{"compound": "α-cristobalite SiO2(101) surface with 4.9 single silanol groups per nm²", "system": "band of the bend of OH bonded to Hf (mixed with the torsion of OH bonded to Si; one mode per cell) at the reacting site after the step O-HfCl2(OH)* + H2O → O-HfCl(OH)2* + HCl (earlier: HfCl4 binds at O-H and loses Cl as HCl, then H2O replaces the grafted group's Cl with OH, releasing HCl), 1.6 nm² cell", "method": "PBEsol", "remark": "such values missed their lab check in r2SCAN+rVV10; the product may have lower forms; less sure, as it couples to atoms that were held", "harmonic wavenumber [cm^-1]": 647}
{"compound": "β-Si3N4(0001) with 6.0 NH2 and 6.0 NH per nm²", "system": "band of the N-H stretch of weakly hydrogen-bonded NH bonded to two Si (one mode per cell) at the reacting site after the step N-H* + MoCl5 → N-MoCl4* + HCl, 1.5 nm² cell", "method": "PBEsol", "remark": "such values missed their lab check in r2SCAN+rVV10; other bonds also changed, which the equation doesn't show; the product may have lower forms", "harmonic wavenumber [cm^-1]": 3367}
{"compound": "2H-WS2", "space_group": "P63/mmc", "system": "vacancy of W next to interstitial H, 2H polytype, at the measured lattice, charge 0, Cs symmetry, local vibrational mode: the 3rd highest of 3, a bend or wag of H across its bond to S", "method": "RPBE", "harmonic wavenumber [cm^-1]": 634}
{"compound": "hydroxylated monoclinic HfO2(001) (bridging OH density 7.6 nm⁻²)", "system": "gain peak (mostly the O-H stretch of weakly hydrogen-bonded OH bonded to two Hf; the lower in wavenumber of 2 such) in the infrared difference spectrum (after less before, reacting groups only, field normal to the surface, 20 cm-1 line width) of the step O-H* + (O)2HfCl2* → (O)3HfCl* + HCl (earlier: HfCl4 binds at O-H and loses Cl as HCl, then the grafted group loses Cl as HCl to another O-H; one surface proton had also moved), 1.1 nm² cell", "method": "r2SCAN+rVV10", "remark": "such values missed their lab check in r2SCAN+rVV10; the product may have lower forms", "harmonic wavenumber [cm^-1]": 3650}